When triclinic SnCdNa2SeS3 (space group No. 1) is calculated with r²SCAN+D3(BJ) (remark: doubtful: it includes the strain energy of another functional's geometry), the excess enthalpy over a mechanical mixture of I-4 Na2CdSnS4 and I-4 Na2CdSnSe4 is 0.674 meV per atom.